Simulation summary

Task: estimate the HSE06 on r2SCAN geometries result for an O atom (bonded to 3 Ga; 3.04 Å from the defect) at an O vacancy (charge 0; the missing O was bonded to 1 In, 1 Ga and 1 Zn; nearest metals In at 1.6 Å, Ga at 1.7 Å, Zn at 2.2 Å, Zn at 3.0 Å and Ga at 3.6 Å) in InGaZnO4 in the amorphous phase (remark: such values missed their lab check; a learned potential made the glass).
Answer: quadrupole coupling C_Q of ¹⁷O 6.43 MHz